First-principles data

formula, case, theory, remark, result
a free-standing (110) film of 6 cation layers cut from rutile (P42/mnm) TiO2, "2×1 cell, bare, doped with 1 N for O and 1 F for O per 38 Å² cell, dopants in the second cation layer", r²SCAN+rVV10, not checked against measurements, ⟨N_cat⟩ of N 3; mean N bond distance 1.870 angstrom; average net Bader charge per N atom -1.36 e; ⟨N_cat⟩ of F 3; mean F bond distance 2.100 angstrom; average net Bader charge per F atom -0.78 e
free-standing (001) slab of antipolar orthorhombic (Pbca) Hf₀.₅Zr₀.₅O₂ with 6 cation layers, "indexed on a 10.0 × 5.2 × 5.1 Å cell, Hf and Zr in alternate planes, bare, doped with 2 N for O and 1 O vacancy per 53 Å² cell, dopants in the middle layers", r²SCAN+rVV10, not checked against measurements; the doped film is only metastable; includes a lasting rearrangement of the host, ⟨N_cat⟩ of N 4; mean N bond distance 2.130 angstrom; average net Bader charge per N atom -1.68 e; d_min(N–N) 3.48 angstrom; minimum N–oxygen vacancy separation 6.11 angstrom; bond-vector change averaged over bonds far from the dopants 0.14 angstrom